DFT results

PET-OMat-S+D3(BJ) (machine-learned potential) gives Ag₂HgGeS₃Se (Cm) a shear modulus (Hill average) of 13.56 GPa, a Young's modulus (Hill average) of 37.00 GPa, a Poisson's ratio (Hill average) of 0.365, a longitudinal speed of sound in a polycrystal of 3.292 km/s, a transverse speed of sound in a polycrystal of 1.520 km/s and an elastic Debye temperature of 178.0 K.

PET-MAD-S 1.6 (machine-learned potential) predicts that HfIr₂Zn intermetallic (P4/mmm) has a bulk modulus of 219 GPa.